Calculated properties

Ge DB backed by three O atoms near the Ge(001)/GeO₂ interface, 3.7 Å into the amorphous GeO2 from interface 2, total charge 0, reaction: Ge• + HCl → Ge-Cl + H by r²SCAN (remark: one path at one site in one model; the released atom ends up bonded, not free; an end point may not be fully relaxed; more than one step, with one saddle converged; not checked against measurements) → energy at the top of the minimum-energy path relative to the unreacted neutral dangling bond and isolated HCl 1.10 eV
a Si dangling bond (backed by two N and one O) near the interface of Si2N2O on Si(001), 3.5 Å into the amorphous Si2N2O from interface 1, total charge 0, reaction: Si• + HCl → Si-Cl + H by r²SCAN+rVV10 (remark: one path at one site in one model; an end point may not be fully relaxed; more than one step, with one saddle converged; not checked against measurements) → energy at the top of the minimum-energy path relative to the unreacted neutral dangling bond and isolated HCl 0.97 eV